DFT (r2SCAN) predicts that lithium borocarbide (LiBC) (No. 194) (temperature: 300) has a lattice thermal conductivity along [001] at 300 K obtained by solving the BTE with r2SCAN force constants of 27.18 W/(m K) and a relative increase in r²SCAN κ_lat at T = 300 K on removing phonon-isotope scattering of 13.5 %.